DFT results

According to PBEsol, SrLa2Hf3O9 [#164] has a volume of 13.7 Å³/atom.

At the PBE level, Co2SbAsS2 [#4] (+0.8% biaxial strain in the (001) plane) shows a hole mass (harmonic mean over directions) of 0.530 m_e, an energy relative to the unstrained cell of 1.762 meV/atom and a mean in-plane stress, positive in tension of 2.354 GPa.